Crystal, System, Functional, Result
gaseous RuH(PF3)4, name: hydridotetrakis(trifluorophosphine)ruthenium, ωB97M-V//ωB97X-D3(BJ), Ru 4d component of the MO hosting the attached electron after geometry relaxation of the anion 47 %; P 3p component of the MO hosting the attached electron after geometry relaxation of the anion 24 %; P 3s component of the MO hosting the attached electron after geometry relaxation of the anion 12 %; F 2p component of the MO hosting the attached electron after geometry relaxation of the anion 10 %; proportion of the additional electron's orbital in the relaxed negative ion not described by the free atoms' occupied shells 6 %; r.m.s. radius of the attached electron's orbital in the geometry-optimised anion 1.8 angstrom
gaseous RuBr(CO)4, name: bromotetracarbonylruthenium, ωB97M-V//ωB97X-D3(BJ), Ru 4d component of the MO hosting the attached electron after geometry relaxation of the anion 47 %; C 2p component of the MO hosting the attached electron after geometry relaxation of the anion 19 %; O 2p component of the MO hosting the attached electron after geometry relaxation of the anion 13 %; C 2s component of the MO hosting the attached electron after geometry relaxation of the anion 10 %; Br 4p component of the MO hosting the attached electron after geometry relaxation of the anion 8 %; r.m.s. radius of the attached electron's orbital in the geometry-optimised anion 1.9 angstrom